Task: estimate the r²SCAN on HSE06 geometries result for tin at the silicon position paired with a missing oxygen atom in alpha-quartz SiO2 in #154 (charge +1, spin 1/2, about C1 symmetry, nucleus: Si with 4 O at 1.60 to 1.62 Å, 3.31 Å from the atom with the most spin) (remark: this charge is never the stable one; the isotropic part lacks core polarization).
Answer: A_iso(²⁹Si) -23.9 MHz and anisotropic ²⁹Si hyperfine constant b (A∥ = a + 2b) -2.07 MHz

Task: estimate the DD-PBE0 on HSE06 geometries result for interstitial Os in diamond cubic Si in Fd-3m (charge +1, spin 1/2, about D2d symmetry, nucleus: Si with 4 Si at 2.33 to 2.36 Å, 4.79 Å from the atom with the most spin, mean of 4 alike) (remark: sensitive to the k-mesh; the isotropic part lacks core polarization).
Answer: A_iso(²⁹Si) 4.24 MHz and anisotropic ²⁹Si hyperfine constant b (A∥ = a + 2b) 0.28 MHz

Task: estimate the DD-PBE0 on HSE06 geometries result for titanium at the silicon position in orthorhombic Si2N2O in #36 (charge -2, spin 1, about C1 symmetry, nucleus: Si with 3 N at 1.64 to 1.76 Å and 1 O at 1.65 Å, 2.98 Å from the atom with the most spin, mean of 2 alike) (remark: this charge is never the stable one; the ground state is unsure; the isotropic part lacks core polarization).
Answer: A_iso(²⁹Si) -12.0 MHz and anisotropic ²⁹Si hyperfine constant b (A∥ = a + 2b) 0.51 MHz

Task: estimate the PBEsol on HSE06 geometries result for magnesium at the silicon position paired with a missing nitrogen atom in β-Si3N4 (charge 0, spin 1/2, on the N site with 3 Si at a mean 1.73 Å, about Cs symmetry, nucleus: Si with 3 N at 1.69 Å, 3.42 Å from the atom with the most spin) (remark: this charge is never the stable one; the isotropic part lacks core polarization).
Answer: A_iso(²⁹Si) -139 MHz and anisotropic ²⁹Si hyperfine constant b (A∥ = a + 2b) -17.7 MHz

Task: estimate the DD-PBE0 on HSE06 geometries result for a missing carbon atom paired with a hydrogen interstitial in beta-SiC (3C polytype, charge 0, spin 1/2, about C2v symmetry, nucleus: Si with 4 C at 1.87 to 1.89 Å, 3.0 Å from the atom with the most spin, mean of 4 alike) (remark: the isotropic part lacks core polarization).
Answer: A_iso(²⁹Si) -14.8 MHz and anisotropic ²⁹Si hyperfine constant b (A∥ = a + 2b) -1.23 MHz

Q: What does DD-PBE0 on HSE06 geometries give for boron at the germanium position paired with a missing silicon atom in zinc blende SiGe in #216 (an ordered alloy, charge -1, spin 1, about C3v symmetry, nucleus: Si with 4 Ge at 2.40 to 2.41 Å, 6.17 Å from the atom with the most spin, mean of 3 alike) (remark: the ground state is unsure; the isotropic part lacks core polarization)?
A: The A_iso(²⁹Si) is -5.24 MHz and the anisotropic ²⁹Si hyperfine constant b (A∥ = a + 2b) is -0.69 MHz.